First-principles data

PET-MAD-S 1.6 (machine-learned potential) run on monoclinic Li4Y4Se3STe4 (Pm, #6) finished: formation energy = -1.73 eV per atom
rVV10 run on cubic intermetallic Pt7In (Fm-3m, #225) (remark: doubtful: it includes the strain energy of another functional's geometry) finished: formation energy = -0.13 eV per atom
MACE-MPA-0 (machine-learned potential) run on trigonal CdPb5Se3Te3 (P3m1, #156) finished: formation energy = -0.47 eV per atom
mBEEF run on tetragonal magnesium rhodium cobalt carbide MgRhCo2C (P4/mmm, #123) (remark: doubtful: it includes the strain energy of another functional's geometry) finished: formation energy = -0.14 eV per atom
rVV10 run on tetragonal Ta4Ti4TeSe3 (I4mm, #107) finished: formation energy = -0.61 eV per atom
r2SCAN+D3(BJ) run on triclinic C7H6N4O (P-1, #2) finished: formation energy = 0.07 eV per atom
PET-OMAD-S (machine-learned potential) run on monoclinic Al7GaSb2As6 (Pm, #6) finished: formation energy = -0.32 eV per atom
DFT-HSE06 run on RaMgSbH (P3m1) finished: formation energy = -0.79 eV per atom